Formula	Space group	Case	Method	Remark	Result
bare Ge(100) in the p(2×2) buckled-dimer reconstruction	-	S atom (bonded to 2 C) of intact adsorbed thiophene, coverage 0.78 per nm²	HSE06 ΔSCF on r²SCAN+rVV10 geometries	its lab check passed, but had no case like this; less sure, as electrons probably drifted into a level that the hole pulls down	E_B(S 2p3/2) (adsorbate-free surface E_vac = 0, calibrated to one experimental line) 167.45 eV
O_i in low-density a-InGaZnO4 (ρ = 5.53 g/cm³)	-	at a site where it rests at charge 0 as a peroxide ion, with O bonded to Zn at 2.06 Å, Ga at 2.28 Å, In at 2.38 Å, and O bonded to Zn at 2.01 Å, In at 2.19 Å, Fermi level at the conduction band minimum, against ½O2	HISS	a learned potential made the glass; not checked against measurements, and a related check on crystals missed; one site in one model	formation energy at charge 0 0.73 eV; formation energy at charge -2 -1.85 eV
tetragonal WSi2	I4/mmm	substitutional W on the Si sublattice paired with a single Si vacancy	RPBE + transition-state theory with r²SCAN vibrations	the same calculation in r2SCAN missed its lab check on diffusion in compounds; uses lower magnetic states in which it wasn't relaxed	log10 of the defect diffusivity in the basal plane in cm²/s at 300 °C -12.5
LiNbO3	R3c	cleavage on the (10-10) plane, LiNbO3-type structure, cut between atomic planes 1.13 Å apart, with O outermost on both sides	PBEsol on rescaled r²SCAN geometries	not checked against measurements; a lower magnetic state may have been missed; a lower structure may be missing; may depend on the slab's thickness	ideal work of separation to form two surfaces relaxed with (1×1) periodicity 2.21 J m-2
amorphous indium gallium zinc oxide with an atomic ratio of In:Ga:Zn = 2:1:3	-	O atom (neighbours Zn at 1.98 Å (which has 4 O), In at 2.05 Å (4 O), In at 2.22 Å (6 O); 2.28 Å from the defect) at an O vacancy (charge +2; the missing O was bonded to 3 In and 1 Zn; nearest metals Zn at 2.1 Å, In at 2.2 Å, In at 2.4 Å, In at 2.6 Å and In at 3.5 Å)	LAK with a full core hole on r²SCAN geometries	such values missed their lab check; a learned potential made the glass; includes a lasting rearrangement of the glass	shift in the O K-edge absorption threshold with respect to the same atom without the defect -0.12 eV; shift in the center of gravity of the O K-edge absorption relative to the same atom without the defect -0.26 eV
free-standing SnO2(110) thin film (rutile, P42/mnm, 2 cation layers)	-	bare	r²SCAN+rVV10	the same calculation in HSE06 missed its lab check; the k-mesh can miss a band edge	bulk-referenced ionization potential (average of the two surfaces) 8.34 eV
cubic CoSi2	Fm-3m	Zn in solid solution, rich limits set by the pure elements or spontaneous vacancies, ignoring other compounds	r²SCAN	not checked against measurements	activation energy for interstitial diffusion at equilibrium under Co-rich conditions, referenced to the most stable site 3.64 eV; activation energy for interstitial diffusion at equilibrium under Si-rich conditions, referenced to the most stable site 3.61 eV
aqueous conversion of [VO(C2O4)(H2O)3] (distorted octahedral, doublet, ligand bound by 2 carboxyl O) to [VO(C2O4)(H2O)2] (square pyramidal, doublet, ligand bound by 2 carboxyl O)	-	balanced by liquid water; ligand, in any protonation state: oxalate	r²SCAN-D4/SMD//B3LYP-D4 with no outer waters	not checked against measurements	ΔG° at 25 °C 2.9 kJ mol⁻¹
a Si vacancy near the interface of Al2O3 on 4H-SiC(0001)	-	0.8 Å into the 4H-SiC from interface 1, the Si face, (0001), of 4H-SiC against Al2O3, at a site bonded to 3 C + 1 O	r²SCAN	one site in one model; the defect moves or rebonds away from this site; includes a wider rearrangement of the stack; not converged with the cell's size; the same calculation in HSE06 missed its lab check	effective correlation energy U_eff at charge state -3 0.70 eV
Rh(acac)(CO)2 adsorbed on Rh(111) precovered with 15.9 Zn per nm²	-	1.57 nm² cell, acac: acetylacetonate	rev-vdW-DF2	this method missed its lab check on clean surfaces	adsorption energy E_ads (negative = bound) -0.86 eV
layered hexagonal (held flat) AlN with Mg on 25% of the cation sites and Zr on 25% of the cation sites, with the dopants filling whole columns along c	-	stress-free, Al24Mg12Zr12N48 cell	r²SCAN	not checked against measurements	lattice constant a 3.463 Å; c lattice parameter 4.450 Å
cubic GaAs	-	H_i–Se_As pair, in its lowest form at each charge	r²SCAN	-	algebraically smallest eigenvalue of P_ij, the elastic dipole tensor, in the 0 charge state (positive if the crystal expands) 2.7 eV; intermediate eigenvalue of the elastic dipole tensor in charge state 0 (positive for lattice expansion) 2.7 eV; maximum eigenvalue of the elastic dipole tensor P_ij for q = 0 (positive = expansive) 4.8 eV
Cu	Fm-3m	ordered alloy with Mn on 1 of 16 Cu sites, neutral Cu15Mn cell of symmetry Im-3m, in tension along [110], other stresses relaxed	r²SCAN	-	transverse strain ε_[001] under an applied tensile strain of 8.1% -8.0 %; transverse strain ε_[001] under an applied tensile strain of 8.8% -8.8 %; transverse strain ε_[001] under an applied tensile strain of 10% -10.7 %
an O vacancy with added S near the interface of amorphous Al2O3 on amorphous SiO2	-	0.6 Å into the amorphous Al2O3 from interface 1	HISS	one site in one model; a metastable level in HSE06; the same calculation in HSE06 missed its lab check	thermodynamic charge-state transition energy (+1/0) measured from the valence band top of amorphous Al2O3 1.81 eV
short-circuited TiN(111)/Hf0.5Zr0.5O2(001)/TiN(111) capacitor with a polar Pca2_1 film and N-terminated electrodes	-	8 cation planes thick, ordered alloy, rock-salt TiN strained to fit the film, abrupt single-domain model, polarization counted from cubic fluorite, with 1 O removed for each outermost cation at its top interface	PBEsol on r²SCAN+rVV10 geometries	not checked against measurements; an electrode reconstructed	Φ_Bn(P↑) − Φ_Bn(P↓), averaged over both interfaces -2.11 eV; energy difference between polarization states (up minus down) 1.57 J m-2
orthorhombic IrSi	Pnma	Ti_Ir, rich limits set by the pure elements or spontaneous vacancies, ignoring other compounds	PBEsol on r²SCAN geometries	not checked against measurements	Ti impurity formation energy in the Ir-rich limit, referenced to bulk Ti -0.05 eV; Ti impurity formation energy in the Si-rich limit, referenced to bulk Ti -1.51 eV
3C-SiC	-	V_Si–P_Si pair, 3C polytype, charge -1, spin 1, about Cs symmetry, nucleus: P with 4 C at 1.70 to 1.85 Å, part of the defect, 3.71 Å from the atom with the most spin	r²SCAN on HSE06 geometries	-	Voronoi spin population of the atom -0.002 electrons
vacancy on the Ga site near the interface of Al2SiO5 and GaN (0001)	-	0.8 Å into the GaN from interface 1, the Ga face, (0001), of GaN against Al2SiO5, at a site bonded to 3 N + 1 O	HSE06	one site in one model; a metastable level; the defect moves or rebonds away from this site; includes a wider rearrangement of the stack; not converged with the cell's size; this method missed its lab check	trap energy E_T − E_V for the +3/+2 transition, with respect to the GaN valence band 1.49 eV; distance below the GaN CBM of the Fermi level at which charge states +3 and +2 have equal formation energy 1.73 eV; thermodynamic charge-state transition energy (+3/+2) measured from the valence band top of amorphous Al2SiO5 2.27 eV; E_C − E_t (+3/+2, a-Al2SiO5) 3.45 eV; trap energy E_T − E_V for the +2/+1 transition, with respect to the GaN valence band 1.23 eV; distance below the GaN CBM of the Fermi level at which charge states +2 and +1 have equal formation energy 1.98 eV
wurtzite ZnO	P63mc	V_O–Sn_Zn pair, in its lowest form at each charge	DD-r²SCAN	not checked against measurements	minimum principal component of the elastic dipole tensor, charge state +2, Fermi level at the valence band maximum (positive for expansion) 8.1 eV; intermediate principal value of the elastic dipole tensor (positive = expansive) for charge state +2, Fermi level at the VBM 10.3 eV; largest principal elastic dipole component, q = +2, Fermi level referenced to and set at the VBM (positive sign for lattice dilation) 10.8 eV
bare Si(001)-2×1 surface	-	reaction SiH3Cl(g) → SiH2Cl* + H* (dissociative adsorption) at neighbouring atoms of two dimers in one row (bare Ge and bare Ge), 2.36 nm² cell	r²SCAN+rVV10	this method missed its lab check on barriers; a state with two lone dangling bonds may have a lower, spin-polarized form	activation barrier relative to the adsorbed state 0.54 eV; max(E_j − E_i) over all states i and later states j of the reaction path 0.54 eV
fluorinated anatase TiO2(001), with 4.7 terminal F per nm², after replacing 3.1 O per nm² by 2 F each	-	1.28 nm² cell	HSE06//r²SCAN+rVV10	a rebuilt layer, which a real surface needn't reach	valence band edge of the top half of the slab, referenced to the vacuum level -9.91 eV; LUMO energy of the top half of the slab with respect to the vacuum level -6.01 eV
amorphous SiO2 with 1.4 × 10¹⁴ free OH groups/cm²	-	etch step (*O)3Si(OH) + HF(g) + HF(g) → (*O)3SiF + HF(g) + H2O(g) (HF replacing OH, with a second HF as the proton's relay), at the Si that starts bonded to O at 1.62, O at 1.64, O at 1.64 and O at 1.66 Å, whose 1.62 Å bond breaks, 1.45 nm² cell	r²SCAN+rVV10	one patch of a glass that a learned potential made; one site of one small amorphous model; other bonds change too; the surface is metastable, as it has a lower form	change in zero-point energy from the adsorbed reactant to the transition state -0.06 eV
bare Si(100) in the p(2×2) buckled-dimer reconstruction	-	Ru atom (in O4Ru; bonded to 4 O) of reacted RuO4 (inserted into a surface Si-Si bond), coverage 0.85 per nm²	HSE06 ΔSCF on r²SCAN+rVV10 geometries	its lab check passed, but had no case like this; its calibration, in a metal, may not carry over; other products may be lower; less sure, as electrons probably drifted into a level that the hole pulls down; about the mean of a spin-split line; less sure for a transition metal in a compound	E_B(Ru 3d5/2) (adsorbate-free surface E_vac = 0, calibrated to one experimental line) 286.15 eV
HfZrO4	Pc	La on Hf's site next to Y on Zr's site, polar orthorhombic phase, Hf and Zr in alternate (001) planes, charge -1, spin 1/2, about C1 symmetry, nucleus: O with 1 Hf at 2.02 Å, 1 Zr at 2.15 Å, 1 O at 2.28 Å and 1 La at 2.53 Å, 2.28 Å from the atom with the most spin	HSE06	this charge is never the stable one; the defect's images may have set the spin's place	isotropic hyperfine interaction with the oxygen-17 nucleus -47.9 MHz; anisotropic ¹⁷O hyperfine coupling constant b (A∥ = a + 2b) -65.2 MHz; ¹⁷O quadrupole coupling constant -6.61 MHz; asymmetry parameter η 0.50; Voronoi spin population of the atom 0.405 electrons; N_s↑ − N_s↓ in the atom's PAW sphere 0.009 electrons